Calculated properties

Crystal & System & Theory & Remark & E_vac − E_CBM [eV] \\
\hline
GeSb2S4 & two-dimensional (2D) nanosheet & LDA & doubtful & 5.1 \\
Pb2SeS & two-dimensional (2D) nanosheet & PBE & - & 2.8 \\
SnBrI & sheet & HSEsol & doubtful & 3.7 \\
In2Te3 & two-dimensional (2D) nanosheet, on the lattice of Sb2Te3 & HSE06+D3(BJ) & - & 3.9 \\
InSe & two-dimensional (2D) nanosheet, -1.5% biaxial strain in its plane & TPSS & - & 4.2 \\
BiAs5Se2Te7 & two-dimensional (2D) nanosheet, on the lattice of BiSb5Se2Te7 & r²SCAN & - & 5.0 \\
ZrS2 & two-dimensional (2D) nanosheet, +0.75% uniaxial strain along a shortest lattice vector & r²SCAN & - & 5.2 \\
GeBiSbTe4 & two-dimensional (2D) nanosheet & PBE & doubtful & 4.1 \\
BiSbSeTe2 & sheet & PBEsol & doubtful & 4.2 \\
MgH2O2 & two-dimensional (2D) nanosheet & PBEsol+D3(BJ) & - & 0.6 \\
Sb6STe8 & two-dimensional (2D) nanosheet, +0.8% biaxial strain in its plane & HSE03 & - & 4.4 \\
MoSeTe & sheet & rVV10 & doubtful & 4.7 \\
Pd2TeSeS2 & two-dimensional (2D) nanosheet & PBEsol & doubtful & 4.1 \\
SnPtS3Se & two-dimensional (2D) nanosheet & r²SCAN & doubtful & 5.1 \\
In2SeS & two-dimensional (2D) nanosheet, -1.2% biaxial strain in its plane & r²SCAN+D4 & doubtful & 4.1 \\
GeSSe & two-dimensional (2D) nanosheet, on the lattice of PtSSe & HSE03 & doubtful & 5.9 \\